Calculated properties

Calculations on AlBP2 [No. 115] (-1% strain applied along the [110] axis) with DFT-PBEsol yield an energy difference ΔE with respect to the unstrained lattice of 0.653 meV atom⁻¹ and an axial stress under uniaxial loading (tensile positive) of -1.226 GPa.
Calculations on HfIrCuAl [No. 44] with r²SCAN+rVV10 yield an electronic DOS in a window of about ±0.4 eV centered on the Fermi energy of 0.531 states/eV per atom.